DFT results

## NaZnAs (space group P4/nmm)
HSE06 + spin-orbit coupling results
intrinsic carrier concentration n_i at T = 600 K: 2.4e+14 cm^-3
intrinsic carrier concentration n_i at T = 900 K: 2.7e+16 cm^-3

## Ca3BN3 (space group P4/mmm)
HSE06 + spin-orbit coupling results
intrinsic carrier concentration n_i at T = 600 K: 1.9e+14 cm^-3

## anti-Ruddlesden-Popper Sr4Sb2O
HSE06 + spin-orbit coupling results
intrinsic carrier concentration n_i at T = 600 K: 4.6e+13 cm^-3

## FeAs2 (space group Pnnm)
HSE06 + spin-orbit coupling results
intrinsic carrier concentration n_i at T = 600 K: 4.8e+14 cm^-3

## Ag2InGaO4 (space group P-3m1)
HSE06 + spin-orbit coupling results
intrinsic carrier concentration n_i at T = 900 K: 3.6e+15 cm^-3

## TlPbI3 (space group Cmcm)
HSE06 + spin-orbit coupling results
intrinsic carrier concentration n_i at T = 900 K: 3.4e+14 cm^-3

## K4ZnP2 (space group R-3m)
HSE06 + spin-orbit coupling results
intrinsic carrier concentration n_i at T = 900 K: 5.1e+15 cm^-3

## InSb3S6 (space group P21/m)
r2SCAN + spin-orbit coupling results
remark: The undoped crystal's own electrons and holes change the coefficient by 10 μV/K or more up to 10¹⁸ per cm³ at 900 K, and the second set's often at heavier doping and lower temperature too. Those values hang on the gap, and on giving electrons and holes the same relaxation time. r2SCAN usually makes a gap too narrow. HSE06 gives these bands a gap of 1.73 eV
intrinsic carrier concentration n_i at T = 600 K: 6.7e+14 cm^-3